At the SCAN level, HgPt3 (Pm-3m) shows a calculated band gap of 0.0 eV. According to RPBE, a sheet of PbSnS2 (+0.75% biaxial strain in its plane) (remark: doubtful) has an ionization energy of 4.9 eV. At the DFT-PBEsol level, a 2D form of In2SeS (in-plane ε_xx = ε_yy = +1.5%) shows a mean distance to the nearest neighbour of 2.573 Å, a height between the outermost atoms of 5.369 Å, a shortest distance from Se to its first shell of neighbours of 2.641 Å and a longest distance from Se to its first shell of neighbours of 2.658 Å. At the DFT-PBE level, MoWN2 (Imm2) ((001)-plane biaxial strain: +3.6%, cell clamped out of plane) shows a mean distance to the nearest neighbour of 2.203 Å, a shortest distance from W to its first shell of neighbours of 2.228 Å and a longest distance from W to its first shell of neighbours of 2.266 Å.